Calculated properties

crystal  symmetry  theory  average effective mass of holes [mₑ]
CdZnInOF5  Pca2_1, orthorhombic  r²SCAN+rVV10, averaged at 300 K  1.69
2H-BaNiO3  -  r²SCAN+U+rVV10, without spin-orbit coupling, averaged at 300 K, over all directions  3.18